First-principles data

SiO₂(101) (α-cristobalite, 4.9 single silanols/nm²), band of the Si-O stretch of O bonded to Hf and Si (mixed with the Hf-O stretch of O bonded to Hf and Si; motion of the slab's own bonds; one mode per cell) at the reacting site after the step O-H* + HfCp(NMe2)3 → O-Hf(C5H5)(NMe2)2* + HNMe2, cell area 1.6 nm² by PBEsol (remark: not checked against measurements; the product may have lower forms; rough, from few k-points) => infrared intensity per cell, sum of the two in-plane polarizations 250 km/mol